- methylated amorphous SiO2 (a model of SiOCH), with 2.8 Si-CH3 and 1.4 OH per nm², bis(1-dimethylamino-2-propoxo)copper adsorbed, 1.45 nm² cell: r2SCAN+rVV10 (remark: one patch of a glass that a learned potential made; the slab may have a lower form) adsorption-induced change in cell dipole moment, positive with the positive end outward 0.36 e Å, ZPE correction to E_ads 0.04 eV, harmonic ΔS of adsorption at 250 °C and 1 bar -215 J/(mol K)
- Cu(100) (clean surface), (cyclopentadienyl)tris(dimethylamido)hafnium adsorbed, 1.01 nm² supercell: transition-state theory on rev-vdW-DF2//r2SCAN+rVV10 (remark: this method missed its lab check on desorption; crowded by its periodic images; the adsorbed molecule has a nearly broken bond) k_B T² d ln k_des/dT for molecular desorption at 250 °C 1.17 eV, log10 k_des (k_des in s⁻¹) for desorption of the intact molecule at 150 °C 5.2, log10 k_des (k_des in s⁻¹) for desorption of the intact molecule at 250 °C 7.9, log10 k_des (k_des in s⁻¹) for desorption of the intact molecule at 350 °C 9.7, log10 k_des (k_des in s⁻¹) for desorption of the intact molecule at 450 °C 11.0
- W(110) (clean surface), reaction [C8H17S]* + MoCl5 → Cl* + [C8H17S]MoCl4 at a full inhibitor layer of 1-octanethiol (bound by OctSH → C8H17S* + ½ H2; 6.1 per nm²), surface cell area 1.48 nm², p = 10 Pa: transition-state theory on optB88-vdW//r2SCAN+rVV10 (remark: not checked against measurements; a higher saddle may lie on the way; from a constrained structure, not a true saddle; other bonds change too; the adsorbed precursor is ionized, so this holds only at about one per cell; the separated products may be too high; the top may be a constrained point on the way into the layer; with estimated vibrations) log10 of the net turnover frequency in s⁻¹ at 250 °C, neglecting competing reactions -26.0, log10 of the net turnover frequency in s⁻¹ at 400 °C, neglecting competing reactions -20.6, log10 of the net turnover frequency in s⁻¹ at 550 °C, neglecting competing reactions -17.1
- bare TiN(100), reaction C4H4N* + H2 → pyrrole + H* at a full inhibitor layer of pyrrole (bound by pyrrole → C4H4N* + ½ H2; 3.9 per nm²), 1.78 nm² cell: RPBE//r2SCAN+rVV10 (remark: r2SCAN+rVV10 missed its lab check on layers' densities and losses) reaction energy to the adsorbed products, relative to the separated reactants 0.83 eV, overall energy change of reaction from isolated reactants to isolated products 0.08 eV, ΔE_des (gaseous product) -0.75 eV
- Ru(0001) (clean surface), reaction Ru(acac)2(CO)2 → Ru(acac)(CO)2* + acac* (Ru(acac)2(CO)2 = bis(acetylacetonato)dicarbonylruthenium) at a full inhibitor layer of acetic acid (bound by AcOH → C2H3O2* + ½ H2; 7.6 per nm²), surface cell area 1.57 nm², p = 10 Pa: transition-state theory on r2SCAN+rVV10 (remark: not checked against measurements; a surface atom is drawn up, over an unknown barrier; from a constrained structure, not a true saddle; the final products' energy is unknown; with estimated vibrations) log10 of the net turnover frequency in s⁻¹ at 150 °C, neglecting competing reactions -83.9, log10 of the net turnover frequency in s⁻¹ at 250 °C, neglecting competing reactions -68.5, log10 of the net turnover frequency in s⁻¹ at 350 °C, neglecting competing reactions -58.1
- amorphous HfO2 with 6.7 OH per nm², carrying the product of Ru(tmm)(CO)3 → Ru(tmm)(CO)2* + CO, reaction Ru(tmm)(CO)2* + H2 → Ru(tmm)(CO)2(H2) (which leaves the surface), 1.19 nm² supercell: optB88-vdW//r2SCAN+rVV10 (remark: not checked against measurements; one patch of a glass that a learned potential made; the reference surface relaxed to a lower form) ΔE‡ relative to the separated reactants 0.46 eV, reaction energy to the adsorbed products, relative to the separated reactants -0.08 eV, overall energy change of reaction from isolated reactants to isolated products 0.68 eV, ΔE_des (gaseous product) 0.76 eV
- Pt(111) (clean surface), reaction C6H9* + H2O → hexyne + OH* at a full inhibitor layer of 3-hexyne (bound by hexyne → C6H9* + ½ H2; 3.0 per nm²), 1.67 nm² supercell: rev-vdW-DF2//r2SCAN+rVV10 (remark: r2SCAN+rVV10 missed its lab check on layers' densities and losses) activation barrier from the adsorbed state 1.76 eV, ΔE‡ relative to the separated reactants 1.53 eV, reaction energy to the adsorbed products, relative to the separated reactants 0.54 eV, overall energy change of reaction from isolated reactants to isolated products 2.28 eV, ΔE_des (gaseous product) 1.74 eV
- OH-terminated a-MoO₃ (4.1 OH/nm²) as a model for molybdenum native oxide, reaction [C6H6N]* + Ru(EtCp)2 → EtCp* + [C6H6N]Ru(EtCp) (Ru(EtCp)2 = bis(ethylcyclopentadienyl)ruthenium) at a full inhibitor layer of aniline (bound by aniline + OH* → C6H6N* + H2O; 2.7 per nm²), surface cell area 1.46 nm², p = 10 Pa: transition-state theory on optB88-vdW//r2SCAN+rVV10 (remark: not checked against measurements; a structure isn't fully relaxed; from a constrained structure, not a true saddle; one patch of a glass that a learned potential made; the product can fall back, so it assumes a further step that takes 1 s; with estimated vibrations) log10 of the net turnover frequency in s⁻¹ at 150 °C, neglecting competing reactions -21.5, log10 of the net turnover frequency in s⁻¹ at 250 °C, neglecting competing reactions -19.9, log10 of the net turnover frequency in s⁻¹ at 350 °C, neglecting competing reactions -17.5